Within HSE06 hybrid DFT, P on In's site next to P on In's site in zinc-blende InP [F-43m] (in its lowest form at each charge) is found to have a Fermi level above E<sub>V</sub> at which the stable charge state changes between 0 and -2, for a hydrostatic volume change of -1.5% of 1.336 eV, a Fermi level above E<sub>V</sub> at which the stable charge state changes between 0 and -2, for a hydrostatic volume change of +1.5% of 1.249 eV, a charge transition level ε(0/-2) relative to the VBM at -2% biaxial strain in the (001) plane, most favorable defect orientation of 1.189 eV, a charge transition level ε(0/-2) relative to the VBM at +2% biaxial strain in the (001) plane, most favorable defect orientation of 1.110 eV, an ε(0/-2) − E<sub>VBM</sub> for the lowest-energy orientation under [110] uniaxial stress at -1% strain of 1.247 eV and an ε(0/-2) − E<sub>VBM</sub> for the lowest-energy orientation under [110] uniaxial stress at +1% strain of 1.266 eV.
An In–Ga defect pair (In<sub>Ga</sub>–Ga<sub>i</sub>) in GaN (minimum-energy configuration at every charge state) was studied in HSE06 hybrid DFT (remark: not checked against measurements), where its Fermi level above E<sub>V</sub> at which the stable charge state changes between +3 and +1, for a hydrostatic volume change of -1.5% equals 2.110 eV, its Fermi level above E<sub>V</sub> at which the stable charge state changes between +3 and +1, for a hydrostatic volume change of +1.5% equals 2.020 eV, its (+3/+1) charge transition level above the VBM at -2% biaxial strain in the (001) plane equals 1.827 eV, its (+3/+1) charge transition level above the VBM at +2% biaxial strain in the (001) plane equals 2.106 eV, its ε(+3/+1) − E<sub>VBM</sub> for the lowest-energy orientation under [100] uniaxial stress at -1% strain equals 1.979 eV and its ε(+3/+1) − E<sub>VBM</sub> for the lowest-energy orientation under [100] uniaxial stress at +1% strain equals 2.047 eV.
A S–S defect pair (S<sub>O</sub>–S<sub>O</sub>) in monoclinic HfO<sub>2</sub> (minimum-energy configuration at every charge state) was studied in HSE06 hybrid DFT (remark: the supercell may bias an open shell's anisotropy; not checked against measurements), where its Fermi level above E<sub>V</sub> at which the stable charge state changes between 0 and -1, for a hydrostatic volume change of -1.5% equals 5.559 eV, its Fermi level above E<sub>V</sub> at which the stable charge state changes between 0 and -1, for a hydrostatic volume change of +1.5% equals 5.434 eV, its (0/-1) charge transition level above the VBM at -2% biaxial strain in the (001) plane equals 5.573 eV, its (0/-1) charge transition level above the VBM at +2% biaxial strain in the (001) plane equals 5.419 eV, its Fermi level above E<sub>V</sub> at which the stable charge state changes between 0 and -1, at -1% strain under uniaxial stress along [100] equals 5.562 eV and its Fermi level above E<sub>V</sub> at which the stable charge state changes between 0 and -1, at +1% strain under uniaxial stress along [100] equals 5.415 eV.
Within HSE06 hybrid DFT, a Ca–F defect pair (Ca<sub>Al</sub>–F<sub>O</sub>) in α-Al<sub>2</sub>O<sub>3</sub> (minimum-energy configuration at every charge state) (remark: not checked against measurements) is found to have a Fermi level above E<sub>V</sub> at which the stable charge state changes between 0 and -2, for a hydrostatic volume change of -1.5% of 7.731 eV, a Fermi level above E<sub>V</sub> at which the stable charge state changes between 0 and -2, for a hydrostatic volume change of +1.5% of 7.602 eV, a (0/-2) charge transition level above the VBM at -2% biaxial strain in the (001) plane of 7.764 eV, a (0/-2) charge transition level above the VBM at +2% biaxial strain in the (001) plane of 7.273 eV, an ε(0/-2) − E<sub>VBM</sub> for the lowest-energy orientation under [100] uniaxial stress at -1% strain of 7.689 eV and an ε(0/-2) − E<sub>VBM</sub> for the lowest-energy orientation under [100] uniaxial stress at +1% strain of 7.598 eV.
Cr replacing Ga (Cr<sub>Ga</sub>) in GaAs (minimum-energy configuration at every charge state) was studied in HSE06 hybrid DFT, where its Fermi level above E<sub>V</sub> at which the stable charge state changes between +1 and 0, for a hydrostatic volume change of -1.5% equals 0.107 eV, its Fermi level above E<sub>V</sub> at which the stable charge state changes between +1 and 0, for a hydrostatic volume change of +1.5% equals 0.110 eV, its ε(+1/0) − E<sub>VBM</sub> for the lowest-energy orientation under [110] uniaxial stress at -1% strain equals 0.031 eV and its ε(+1/0) − E<sub>VBM</sub> for the lowest-energy orientation under [110] uniaxial stress at +1% strain equals 0.025 eV.
An Al–N defect pair (Al<sub>Zr</sub>–N<sub>O</sub>) in baddeleyite (ZrO<sub>2</sub>) (minimum-energy configuration at every charge state) was studied in HSE06 hybrid DFT (remark: the supercell may bias an open shell's anisotropy; not checked against measurements), where its Fermi level above E<sub>V</sub> at which the stable charge state changes between +3 and +2, for a hydrostatic volume change of -1.5% equals 1.659 eV, its Fermi level above E<sub>V</sub> at which the stable charge state changes between +3 and +2, for a hydrostatic volume change of +1.5% equals 1.775 eV, its (+3/+2) charge transition level above the VBM at -2% biaxial strain in the (001) plane equals 1.768 eV, its (+3/+2) charge transition level above the VBM at +2% biaxial strain in the (001) plane equals 1.699 eV, its Fermi level above E<sub>V</sub> at which the stable charge state changes between +3 and +2, at -1% strain under uniaxial stress along [100] equals 1.756 eV and its Fermi level above E<sub>V</sub> at which the stable charge state changes between +3 and +2, at +1% strain under uniaxial stress along [100] equals 1.661 eV.